Simulation summary

DFT (r2SCAN) predicts that lead iron tantalate (Pb2FeTaO6) (space group P4/mmm) (remark: not the ground state; doubtful) has a formation enthalpy of -2.01 eV atom⁻¹.